First-principles data

a near-interfacial V_Ge center in a GeO2-on-Ge(001) stack (a-GeO2 side, 0.1 Å from interface 2, local coordination 1 Ge + 3 O) was studied in HSE (remark: one site in one model; one charge is only metastable; the defect moves or rebonds away from this site; includes a wider rearrangement of the stack; this method missed its lab check), where its Fermi energy relative to the Ge VBM at which charge states 0 and -1 are equally stable equals 2.14 eV, its trap level depth Ec − Et for the 0/-1 transition, relative to Ec of germanium equals -1.48 eV, its ε(0/-1) − E_VBM, a-GeO2 equals 5.32 eV, its Ec − E(0/-1), amorphous GeO2 equals -0.13 eV, its Fermi energy relative to the Ge VBM at which charge states 0 and -2 are equally stable equals 1.28 eV and its trap level depth Ec − Et for the 0/-2 transition, relative to Ec of germanium equals -0.62 eV.